First-principles data

Ru (0001), bare, reaction HfCl4 → HfCl3* + Cl* at a full inhibitor layer of methanethiol (bound by MeSH → CH3S* + ½ H2; 6.3 per nm²), less one molecule per cell,, A = 1.57 nm² per cell by r2SCAN+rVV10 (remark: not checked against measurements; the inhibitors move aside, over an unknown barrier) → ΔE, separated reactants → adsorbed products -1.78 eV